Simulation summary

## In3Ga2Al2P7 in R3m
MS1 results
remark: doubtful: it includes the strain energy of another functional's geometry
E_form: -0.41 eV per atom

## Y3Ag2AuCu3In3 in Imm2, orthorhombic
DFT-LDA results
density of states N(E) averaged over approximately EF ± 0.4 eV: 0.385 states/eV per atom

## NaScS2 in P-3m1, trigonal
DFT-LDA results
lowest zone-centre optic mode frequency (negative when imaginary): 132.3 1/cm

## HfTiGe2O8 in I-4, tetragonal
DFT (PBEsol) results
remark: without LO-TO splitting
maximum zone-center phonon frequency (no LO-TO splitting): 778 1/cm